Simulation summary

| Formula | Functional | Remark | Calculated Tauc gap [eV] | Refractive index at 633 nm |
|---|---|---|---|---|
| amorphous Hf64Lu36 oxide | r2SCAN with HSE06's shift | a learned potential made the glass | 5.40 | 2.055 |
| Ti0.3Nb0.26Ta0.24Bi0.2O2.15 glass | r2SCAN with HSE06's shift | a learned potential made the glass | 3.99 | 2.246 |